Computed values

Q: What does r²SCAN-D4//ωB97X-D3(BJ) give for the protonolysis reaction Rh(CH2CHCH2)3(g) + PH3(g) → Rh(CH2CHCH2)2(PH2)(g) + CH3CHCH2(g) (remark: the same calculation in ωB97M-V missed its lab check on transition metals' reaction enthalpies)?
A: The reaction enthalpy at 298 K is -15.7 kJ/mol.

Task: estimate the r²SCAN+rVV10 result for a C atom (in C9H17N2Zr; bonded to H, 2 C and Zr; one of 5 alike) of reacted ZrCp(NMe2)3 (split into C9H17N2Zr (on Al and N) and C2H6N (on Al)) on pristine AlN(10-10) (coverage 0.59 per nm²) (remark: other products may be lower).
Answer: bond length C-H 1.08 Å, bond length C-C 1.41 Å, bond length C-Zr 2.55 Å and height above the adsorbate-free surface's top heavy atom 4.2 Å

Task: estimate the binary-encounter-Bethe (BEB) theory on G0W0 levels//ωB97X-D3(BJ) result for gaseous SnCl(NMe2) (name: chloro(dimethylamido)tin) (remark: not checked against measurements).
Answer: electron energy at the peak of the ionization cross section 66 eV

Task: estimate the PBEsol on r²SCAN geometries result for Au interstitial in hydrogenated amorphous silicon nitride (a-SiN:H, 20 at.% H) (charge +3, Fermi level at mid-gap, mean over cells' lowest sites) (remark: not checked against measurements; the glass is a bond-switching model; the guest binds to a flaw of the glass in some cells).
Answer: solution energy (against bulk Au) 5.41 eV and solution energy (against a free Au atom) 1.67 eV